Calculated properties

1. InGaZnO4 in P2/m, Zn on Ga's site next to a vacancy of O, Ga and Zn ordered in rows, charge 0, spin 1/2, on the O site with 2 Ga and 2 Zn at a mean 1.99 Å, about Cs symmetry, nucleus: In with 6 O at 2.15 to 2.21 Å, 3.57 Å from the atom with the most spin, mean of 2 alike: PBEsol on HSE06 geometries (remark: this charge is never the stable one; the isotropic part lacks core polarization) A_iso(¹¹⁵In) 98.7 MHz, anisotropic ¹¹⁵In hyperfine interaction constant b (A∥ = a + 2b) 0.88 MHz
2. Nb diffusion along the Σ7 (321)[-111] symmetric tilt grain boundary in bcc Mo: GGA-PBEsol (remark: the same calculation in r2SCAN missed its lab check; may depend on the cell's width) minimum activation energy over directions, referenced to bulk diffusion -1.17 eV, segregation-corrected activation energy difference, Qgb + E_seg − Q_bulk (easiest direction) -1.44 eV
3. amorphous oxide with a metal composition of In:Ga:Zn = 2:3:1, In atom (bonded to 5 O; to 4 O without the defect; 2.59 Å from the defect) at interstitial H (charge +1; as a hydroxyl; nearest metals Ga at 2.5 Å, In at 2.6 Å, In at 2.6 Å, In at 2.8 Å and Zn at 3.2 Å): r²SCAN (remark: such values missed their lab check, which had only other elements; a learned potential made the glass; includes a lasting rearrangement of the glass) C_Q (e²qQ/h) of ¹¹⁵In -340 MHz, EFG tensor asymmetry 0.66
4. gaseous Cr(CO)5(SMe2), name: pentacarbonyl(dimethyl sulfide)chromium: ωB97X-D3(BJ) Cr partial atomic charge (Hirshfeld) 0.16 e, lowest Hirshfeld charge on any carbonyl ligand -0.11 e, max. signed Hirshfeld charge on one CO ligand -0.05 e, Hirshfeld charge on the dimethyl sulphide ligand 0.23 e